amorphous InGaZnO4 of low density (5.24 g/cm³), Zn atom (bonded to 4 O; to 5 O without the defect; 2.43 Å from the defect) at an O vacancy (charge 0; the missing O was bonded to 1 In, 1 Ga and 2 Zn; nearest metals Ga at 1.5 Å, In at 1.9 Å, Zn at 2.4 Å, Zn at 2.5 Å and Zn at 3.6 Å) by LAK on r2SCAN geometries (remark: such values missed their lab check; a learned potential made the glass) => quadrupole coupling C_Q of ⁶⁷Zn -20.3 MHz
amorphous In-Ga-Zn-O (In:Ga:Zn = 1:3:6), Zn atom (bonded to 4 O; 2.87 Å from the defect) at interstitial H (charge -1; as H on metal; nearest metals Zn at 1.6 Å, Ga at 2.4 Å, Zn at 2.8 Å, Zn at 2.9 Å and Zn at 3.0 Å) by LAK on r2SCAN geometries (remark: such values missed their lab check; a learned potential made the glass; usually not the lowest form at this charge) => quadrupole coupling C_Q of ⁶⁷Zn -20.6 MHz
amorphous indium-zinc oxide (1:1 In:Zn), Zn atom (bonded to 4 O and 1 H; to 4 O without the defect; 1.93 Å from the defect) at interstitial H (charge -1; as H on metal; nearest metals In at 1.8 Å, Zn at 1.9 Å, In at 2.5 Å, In at 2.8 Å and Zn at 2.8 Å) by LAK on r2SCAN geometries (remark: such values missed their lab check; a learned potential made the glass; usually not the lowest form at this charge) => quadrupole coupling C_Q of ⁶⁷Zn 15.6 MHz
amorphous In-Ga-Zn-O (In:Ga:Zn = 1:3:2), Zn atom (bonded to 5 O; to 4 O without the defect; 2.84 Å from the defect) at interstitial H (charge -1; as H on metal; nearest metals Zn at 1.6 Å, Ga at 1.8 Å, Zn at 2.8 Å, Zn at 2.9 Å and Ga at 2.9 Å) by LAK on r2SCAN geometries (remark: such values missed their lab check; a learned potential made the glass; usually not the lowest form at this charge) => quadrupole coupling C_Q of ⁶⁷Zn -25.2 MHz
amorphous indium-zinc oxide (1:2 In:Zn), Zn atom (bonded to 4 O at 1.91 to 2.05 Å), defect-free, quenched sample 2 by r2SCAN with semicore states (remark: such values missed their lab check; a learned potential made the glass) => quadrupole coupling C_Q of ⁶⁷Zn 41.3 MHz
amorphous In-Ga-Zn-O (In:Ga:Zn = 4:2:3), Zn atom (neighbours O at 1.95, 1.96, 2.04 and 2.17 Å; nearest metal Zn at 2.84 Å; 1.99 Å from the defect) at an O vacancy (charge +2; the missing O was bonded to 1 In, 1 Ga and 1 Zn; nearest metals Zn at 2.0 Å, Ga at 2.5 Å, In at 2.5 Å, Zn at 3.2 Å and Ga at 3.6 Å) by LAK on r2SCAN geometries (remark: such values missed their lab check; a learned potential made the glass) => quadrupole coupling C_Q of ⁶⁷Zn 33.9 MHz, field-gradient asymmetry η 0.52
amorphous In-Ga-Zn oxide (In:Ga:Zn = 1:1:4), Zn atom (bonded to 5 O; to 4 O without the defect; 2.68 Å from the defect) at interstitial H (charge +1; as a hydroxyl; nearest metals Zn at 2.4 Å, Ga at 2.5 Å, Zn at 2.7 Å, Zn at 2.7 Å and Zn at 2.7 Å) by HSE06 on r2SCAN geometries (remark: such values missed their lab check; a learned potential made the glass; includes a lasting rearrangement of the glass) => quadrupole coupling C_Q of ⁶⁷Zn -18.0 MHz
amorphous In-Zn oxide (In:Zn = 1:3), Zn atom (bonded to 4 O at 1.98 to 2.11 Å), defect-free, quenched sample 1 by r2SCAN with semicore states (remark: such values missed their lab check; a learned potential made the glass) => quadrupole coupling C_Q of ⁶⁷Zn -22.3 MHz
amorphous In-Ga-Zn-O (In:Ga:Zn = 2:1:1), Zn atom (bonded to 3 O and 1 H; to 4 O without the defect; 1.73 Å from the defect) at interstitial H (charge -1; as H on metal; nearest metals Zn at 1.6 Å, Zn at 1.7 Å, In at 2.6 Å, Ga at 2.9 Å and Zn at 3.2 Å) by LAK on r2SCAN geometries (remark: such values missed their lab check; a learned potential made the glass; usually not the lowest form at this charge; includes a lasting rearrangement of the glass) => quadrupole coupling C_Q of ⁶⁷Zn -26.9 MHz
amorphous In-Ga-Zn oxide (In:Ga:Zn = 3:1:2), Zn atom (neighbours O at 1.95, 1.99, 2.00, 2.07 and 2.46 Å; nearest metal Ga at 2.94 Å; 2.47 Å from the defect) at interstitial H (charge +1; as a hydroxyl; nearest metals Zn at 2.5 Å, Ga at 2.5 Å, In at 2.6 Å, In at 2.8 Å and In at 2.9 Å) by LAK on r2SCAN geometries (remark: such values missed their lab check; a learned potential made the glass) => quadrupole coupling C_Q of ⁶⁷Zn 28.0 MHz, field-gradient asymmetry η 0.46
amorphous In-Ga-Zn-O (In:Ga:Zn = 2:2:1), Zn atom (bonded to 5 O; 2.63 Å from the defect) at interstitial H (charge +1; as a hydroxyl; nearest metals Zn at 2.5 Å, Zn at 2.6 Å, Ga at 2.7 Å, In at 2.7 Å and In at 2.9 Å) by HSE06 on r2SCAN geometries (remark: such values missed their lab check; a learned potential made the glass) => quadrupole coupling C_Q of ⁶⁷Zn 15.8 MHz
amorphous gallium-zinc oxide (2:1 Ga:Zn), Zn atom (bonded to 5 O; 3.75 Å from the defect) at an O vacancy (charge 0; the missing O was bonded to 3 Ga; nearest metals Ga at 1.6 Å, Ga at 1.7 Å, Ga at 2.4 Å, Ga at 2.8 Å and Zn at 3.1 Å) by HSE06 on r2SCAN geometries (remark: such values missed their lab check; a learned potential made the glass; includes a lasting rearrangement of the glass) => quadrupole coupling C_Q of ⁶⁷Zn 28.9 MHz
amorphous In-Ga-Zn-O (In:Ga:Zn = 4:1:1), Zn atom (bonded to 4 O; 3.62 Å from the defect) at an O vacancy (charge 0; the missing O was bonded to 2 In and 2 Ga; nearest metals Ga at 1.5 Å, Ga at 1.7 Å, In at 2.3 Å, In at 2.4 Å and Ga at 3.4 Å) by LAK on r2SCAN geometries (remark: such values missed their lab check; a learned potential made the glass; the structure isn't a minimum in HSE06; the sign means little, as η is near 1) => quadrupole coupling C_Q of ⁶⁷Zn -24.8 MHz
amorphous Ga-Zn oxide (Ga:Zn = 1:5), Zn atom (bonded to 3 O; to 4 O without the defect; 2.64 Å from the defect) at an O vacancy (charge +2; the missing O was bonded to 1 Ga and 2 Zn; nearest metals Zn at 2.3 Å, Zn at 2.6 Å, Zn at 2.7 Å, Zn at 2.7 Å and Ga at 3.1 Å) by r²SCAN (remark: such values missed their lab check; a learned potential made the glass; includes a lasting rearrangement of the glass) => quadrupole coupling C_Q of ⁶⁷Zn 53.7 MHz, field-gradient asymmetry η 0.49
amorphous In-Ga-Zn-O (In:Ga:Zn = 1:1:2), Zn atom (bonded to 4 O at 1.92 to 2.10 Å), defect-free, quenched sample 5 by LAK on r2SCAN geometries (remark: such values missed their lab check; a learned potential made the glass) => quadrupole coupling C_Q of ⁶⁷Zn 24.2 MHz
amorphous In-Ga-Zn oxide (In:Ga:Zn = 5:1:6), Zn atom (with a share of the trapped electrons; neighbours O at 2.00, 2.24 and 2.26 Å; H at 1.67 Å; nearest metal Zn at 2.46 Å; 1.67 Å from the defect) at an O vacancy holding one H (charge -1; as H on metal; the missing O was bonded to 1 In and 3 Zn; nearest metals Zn at 1.6 Å, Zn at 1.8 Å, In at 2.0 Å, Zn at 2.2 Å and Zn at 3.1 Å) by LAK on r2SCAN geometries (remark: such values missed their lab check; a learned potential made the glass; it may ionize in a larger cell; metals trap two of the electrons, and in HSE06 such forms are almost never as stable as charge +1) => quadrupole coupling C_Q of ⁶⁷Zn 10.9 MHz, field-gradient asymmetry η 0.56
amorphous gallium-zinc oxide (1:2 Ga:Zn), Zn atom (with a share of the trapped electrons; neighbours O at 1.96 and 2.01 Å; nearest metal Zn at 2.45 Å; 1.54 Å from the defect) at an O vacancy holding one H (charge -1; as H on metal; the missing O was bonded to 1 Ga and 3 Zn; nearest metals Zn at 1.5 Å, Zn at 1.6 Å, Zn at 1.8 Å, Zn at 2.0 Å and Zn at 3.3 Å) by LAK on r2SCAN geometries (remark: such values missed their lab check; a learned potential made the glass; metals trap two of the electrons, and in HSE06 such forms are almost never as stable as charge +1) => quadrupole coupling C_Q of ⁶⁷Zn 44.7 MHz, field-gradient asymmetry η 0.28
amorphous In-Ga-Zn-O (In:Ga:Zn = 5:1:3), Zn atom (neighbours O at 1.93, 1.94 and 2.04 Å; H at 1.64 Å; nearest metal In at 2.75 Å; 1.64 Å from the defect) at an O vacancy holding one H (charge -1; as H on metal; the missing O was bonded to 3 In and 1 Zn; nearest metals In at 1.9 Å, Zn at 2.3 Å, In at 2.3 Å, In at 2.5 Å and In at 3.7 Å) by r²SCAN (remark: such values missed their lab check; a learned potential made the glass; it may ionize in a larger cell; metals trap two of the electrons, and in HSE06 such forms are almost never as stable as charge +1) => quadrupole coupling C_Q of ⁶⁷Zn 15.6 MHz, field-gradient asymmetry η 0.39